First-principles data

Diffusion of interstitial aluminum in Ta4N3 in No. 139 (vacancy-ordered rock-salt structure) was studied in HSE06 on r²SCAN geometries (remark: not checked against measurements; a hybrid on so coarse a k-mesh is unreliable in a metal), where its migration barrier within the (001) plane equals 2.93 eV. diffusion of the F interstitial or interstitialcy along the (11-22) twin boundary in WC-type TaN was studied in PBEsol (remark: not checked against measurements), where its migration energy barrier in the [1-100] direction equals 3.56 eV, its migration energy barrier in the [11-2-3] direction equals 0.32 eV, its migration barrier along the easiest direction, referenced to bulk equals -2.95 eV and its migration barrier in the easiest direction minus the bulk's, plus the segregation energy equals -7.62 eV. Within PBEsol on r²SCAN geometries, germanium diffusing by the vacancy mechanism in RuTi in No. 221 (replacing ruthenium, with a ruthenium-site vacancy as its partner) (remark: not checked against measurements; an upper bound; activation energies built on it missed their lab check) is found to have a barrier to long-range 3D migration of 4.23 eV and a highest saddle-point energy for solute jumps, relative to the most stable solute–vacancy pair of 3.15 eV. Migration of the Nb_Ni–V_Ni pair in fcc nickel (path: the lowest for long-range travel) was studied in RPBE, where its migration energy equals 1.01 eV. diffusion of the pair of substitutional Ta and a vacancy on Ti sites in bulk C54 TiSi2 was studied in PBEsol (remark: not checked against measurements), where its Em equals 4.98 eV. Silver diffusing by the vacancy mechanism in titanium silicocarbide in No. 194 (replacing silicon, with a silicon-site vacancy as its partner) was studied in r²SCAN (remark: not checked against measurements; activation energies built on it missed their lab check), where its migration barrier within the (001) plane equals 0.64 eV and its highest saddle-point energy for solute jumps, relative to the most stable solute–vacancy pair equals 0.47 eV. Within RPBE on r²SCAN geometries, diffusion of interstitial indium in rhodium silicide in No. 62 (lattice parameters b < a < c) (remark: not checked against measurements) is found to have a diffusion barrier along [010] of 1.91 eV, a barrier to long-range 3D migration of 1.95 eV and a solution energy at the highest saddle point, relative to bulk In of 5.56 eV. Mg migration by the vacancy mechanism in RhAl in Pm-3m (on Rh's site, paired with a vacancy of Rh) was studied in optB86b-vdW on r²SCAN geometries (remark: not checked against measurements; an upper bound; activation energies built on it missed their lab check), where its barrier to long-range 3D migration equals 3.50 eV and its highest saddle-point energy for solute jumps, relative to the most stable solute–vacancy pair equals 1.45 eV. Within optB86b-vdW on r²SCAN geometries, diffusion of interstitial nickel in niobium mononitride in No. 187 (remark: not checked against measurements) is found to have a migration barrier within the (001) plane of 3.80 eV, an Em (3D), upper bound of 3.99 eV and a solution energy at the highest saddle point, relative to bulk Ni of 9.58 eV. Diffusion of interstitial iridium in dinickel silicide in No. 62 (lattice parameters b < a < c) was studied in RPBE on r²SCAN geometries (remark: not checked against measurements; the whole cell distorts, so it may depend on the cell's size), where its diffusion barrier along [010] equals 1.61 eV, its barrier to long-range 3D migration equals 1.68 eV and its solution energy at the highest saddle point, relative to bulk Ir equals 4.25 eV. Within r²SCAN, transport of a substitutional Ru atom with an accompanying vacancy on the Al sublattice along the Σ3 (111)[1-10] symmetric tilt grain boundary of CsCl-prototype IrAl (remark: not checked against measurements; not relaxed in its magnetic state) is found to have a migration energy barrier in the [1-10] direction of 1.73 eV, a migration energy barrier in the [11-2] direction of 1.73 eV, a migration barrier along the easiest direction, referenced to bulk of -2.04 eV and a migration barrier in the easiest direction minus the bulk's, plus the segregation energy of -1.78 eV. diffusion of the interstitial N along the coincidence interface of Si-terminated NiSi2(111) with N-terminated TiN(111) (7:12 coincidence cell, rotation angle 10.9°, TiN strained by -2.8% and -2.8%) was studied in r²SCAN (remark: this method missed its lab check; an idealized interface), where its migration energy barrier in the [-101] direction equals 1.82 eV, its migration energy barrier in the [1-21] direction equals 1.82 eV, its migration barrier along the easiest direction, referenced to bulk equals 1.41 eV and its migration barrier in the easiest direction minus the bulk's, plus the segregation energy equals -0.50 eV. Within r²SCAN, diffusion of the interstitial H along the coincidence interface of Al3Sc(111) with N-terminated wurtzite AlN(000-1) (4:13 coincidence cell, rotation angle 13.9°, AlN strained by 3.2% and 3.2%) (remark: this method missed its lab check; an idealized interface) is found to have a migration energy barrier in the [10-1] direction of 0.70 eV, a migration energy barrier in the [-12-1] direction of 0.70 eV, a migration barrier along the easiest direction, referenced to bulk of 0.55 eV and a migration barrier in the easiest direction minus the bulk's, plus the segregation energy of -0.48 eV. Within PBEsol, diffusion of the interstitial O along the coincidence interface of Al3Sc(111) with Si-terminated 3C-SiC(111) (4:13 coincidence cell, rotation angle 13.9°, SiC strained by 4.1% and 4.1%) (remark: the same calculation in r2SCAN missed its lab check; an idealized interface) is found to have a migration energy barrier in the [10-1] direction of 1.55 eV, a migration energy barrier in the [-12-1] direction of 1.55 eV, a migration barrier along the easiest direction, referenced to bulk of 1.12 eV and a migration barrier in the easiest direction minus the bulk's, plus the segregation energy of -0.21 eV. Within PBEsol, diffusion of the interstitial C along the coincidence interface of tetragonal MoSi2(110) with Ru(0001) (7:19 coincidence cell, rotation angle 4.2°, Ru strained by 1.6% and 1.3%) (remark: the same calculation in r2SCAN missed its lab check; an idealized interface) is found to have a migration energy barrier in the [-111] direction of 1.53 eV, a migration energy in the plane, orthogonal to [-111] of 1.53 eV, a migration barrier along the easiest direction, referenced to bulk of 1.13 eV and a migration barrier in the easiest direction minus the bulk's, plus the segregation energy of -2.33 eV. Within PBEsol, migration of the S_O–V_O pair in anatase titania in No. 141 (path: the lowest for long-range travel, charge +2) (remark: not checked against measurements) is found to have a migration energy of 1.89 eV. Tungsten diffusing by the vacancy mechanism in titanium trialuminide in No. 139 (begun from W on an Al site and an Al vacancy, lowest pair configuration with W relocated to an Ti site) was studied in optB86b-vdW on r²SCAN geometries (remark: not checked against measurements; a lower, disordered structure isn't counted; an upper bound; activation energies built on it missed their lab check), where its migration barrier within the (001) plane equals 1.37 eV, its Em (3D), upper bound equals 2.02 eV and its highest saddle-point energy for solute jumps, relative to the most stable solute–vacancy pair equals 1.31 eV. Within RPBE on r²SCAN geometries, zirconium diffusing by the vacancy mechanism in niobium diboride in No. 191 (replacing niobium, with a niobium-site vacancy as its partner) (remark: not checked against measurements; activation energies built on it missed their lab check) is found to have a migration barrier within the (001) plane of 5.94 eV, an Em (3D), upper bound of 9.03 eV and a highest saddle-point energy for solute jumps, relative to the most stable solute–vacancy pair of 5.94 eV. Diffusion of interstitial rhodium in titanium monocarbide in No. 225 was studied in r²SCAN (remark: not checked against measurements), where its barrier to long-range 3D migration equals 1.75 eV, its solution energy at the highest saddle point, relative to bulk Rh equals 8.64 eV, its energy of the true interstitial relative to the lowest-energy configuration, in which it occupies a host site equals 1.58 eV and its interstitial migration energy Em along a path that never takes a substitutional site equals 0.55 eV. Diffusion of interstitial niobium in TiTaN2 in No. 141 (alloy with an ordered atomic arrangement) was studied in optB86b-vdW on r²SCAN geometries (remark: not checked against measurements), where its barrier to long-range 3D migration equals 1.88 eV, its solution energy at the highest saddle point, relative to bulk Nb equals 10.12 eV, its energy of the true interstitial relative to the lowest-energy configuration, in which it occupies a host site equals 0.77 eV and its interstitial migration energy Em along a path that never takes a substitutional site equals 1.11 eV. Rhodium diffusing by the vacancy mechanism in Ti2AlC in No. 194 (replacing aluminum, with an aluminum-site vacancy as its partner) was studied in r²SCAN (remark: not checked against measurements; activation energies built on it missed their lab check), where its migration barrier within the (001) plane equals 0.92 eV and its highest saddle-point energy for solute jumps, relative to the most stable solute–vacancy pair equals 0.36 eV. Migration of the Sb_Si–V_Si pair in β-silicon carbide (path: the lowest for long-range travel, charge 0) was studied in HSE06 (remark: not checked against measurements), where its migration energy equals 5.07 eV, its migration volume ΔVm = ∂Em/∂P equals 12.5 Å³, its rate of change of the diffusion barrier with equibiaxial tensile strain in the (001) plane, lowest value over orientations equals -367 meV/%, its strain derivative of the migration barrier for biaxial strain in the (001) plane (tensile positive), maximum over orientations equals -72 meV/%, its min. dE_m/dε over orientations (uniaxial stress ∥ [110], tensile ε > 0) equals -195 meV/% and its maximum strain derivative of the migration barrier over orientations, uniaxial stress along [110] (tensile strain positive) equals 31 meV/%. Within PBEsol on r²SCAN geometries, diffusion of interstitial cadmium in tantalum monocarbide in No. 225 (remark: not checked against measurements) is found to have a barrier to long-range 3D migration of 3.30 eV, a solution energy at the highest saddle point, relative to bulk Cd of 15.10 eV, an energy of the true interstitial relative to the lowest-energy configuration, in which it occupies a host site of 1.57 eV and an interstitial migration energy Em along a path that never takes a substitutional site of 1.73 eV. Diffusion of interstitial beryllium in diniobium nitride in No. 162 was studied in optB86b-vdW on r²SCAN geometries (remark: not checked against measurements), where its migration barrier within the (001) plane equals 1.98 eV, its barrier to long-range 3D migration equals 2.93 eV and its solution energy at the highest saddle point, relative to bulk Be equals 3.94 eV. F interstitial transport along the (101) twin in MnP-structured NiSi was studied in r²SCAN (remark: not checked against measurements; a path might leave an antisite behind; some host atoms leave their sites in the lowest form), where its migration energy barrier in the [010] direction equals 1.41 eV, its migration energy barrier in the [-101] direction equals 1.44 eV, its migration barrier along the easiest direction, referenced to bulk equals 0.74 eV and its migration barrier in the easiest direction minus the bulk's, plus the segregation energy equals -1.73 eV. Within r²SCAN, diffusion of interstitial beryllium in zinc-blende boron nitride (path: the lowest for long-range travel, charge +2) (remark: not checked against measurements) is found to have a migration energy of 1.92 eV, a migration volume ΔVm = ∂Em/∂P of 0.9 Å³, a strain derivative of the migration barrier for biaxial strain in the (001) plane (tensile positive) of -35 meV/%, a min. dE_m/dε over orientations (uniaxial stress ∥ [110], tensile ε > 0) of -51 meV/% and a maximum strain derivative of the migration barrier over orientations, uniaxial stress along [110] (tensile strain positive) of 17 meV/%. diffusion of the Mo vacancy along the (112)[1-10] symmetric tilt grain boundary in C11b MoSi2 was studied in RPBE (remark: not checked against measurements), where its migration energy barrier in the [1-10] direction equals 3.23 eV, its migration energy barrier in the [11-1] direction equals 3.61 eV, its migration barrier along the easiest direction, referenced to bulk equals -2.10 eV and its migration barrier in the easiest direction minus the bulk's, plus the segregation energy equals -2.97 eV. Within optB86b-vdW on r²SCAN geometries, chromium diffusing by the vacancy mechanism in ruthenium monosilicide in No. 221 (replacing ruthenium, with a ruthenium-site vacancy as its partner) (remark: not checked against measurements; an upper bound; sensitive to the numerical settings; activation energies built on it missed their lab check) is found to have a barrier to long-range 3D migration of 3.39 eV and a highest saddle-point energy for solute jumps, relative to the most stable solute–vacancy pair of 3.11 eV. Na migration by the vacancy mechanism in Ni2Al3 in P-3m1 (on Ni's site, paired with a vacancy of Ni) was studied in r²SCAN (remark: not checked against measurements; an upper bound; activation energies built on it missed their lab check), where its migration barrier within the (001) plane equals 2.71 eV, its Em (3D), upper bound equals 3.53 eV and its highest saddle-point energy for solute jumps, relative to the most stable solute–vacancy pair equals 2.00 eV. Within PBEsol on r²SCAN geometries, silver diffusing by the vacancy mechanism in molybdenum phosphide in No. 187 (replacing molybdenum, with a molybdenum-site vacancy as its partner) (remark: not checked against measurements; a structure wasn't relaxed in its final electronic state; activation energies built on it missed their lab check) is found to have a migration barrier within the (001) plane of 4.08 eV, an Em (3D), upper bound of 5.71 eV and a highest saddle-point energy for solute jumps, relative to the most stable solute–vacancy pair of 0.63 eV. Within RPBE on r²SCAN geometries, osmium diffusing by the vacancy mechanism in hafnium mononitride in No. 225 (replacing hafnium, with a hafnium-site vacancy as its partner) (remark: not checked against measurements; activation energies built on it missed their lab check) is found to have a barrier to long-range 3D migration of 2.26 eV and a highest saddle-point energy for solute jumps, relative to the most stable solute–vacancy pair of 2.26 eV. Bismuth diffusing by the vacancy mechanism in ditantalum nitride in No. 162 (replacing tantalum, with a tantalum-site vacancy as its partner) was studied in PBEsol on r²SCAN geometries (remark: not checked against measurements; activation energies built on it missed their lab check), where its migration barrier within the (001) plane equals 4.45 eV, its Em (3D), upper bound equals 5.06 eV and its highest saddle-point energy for solute jumps, relative to the most stable solute–vacancy pair equals 4.31 eV.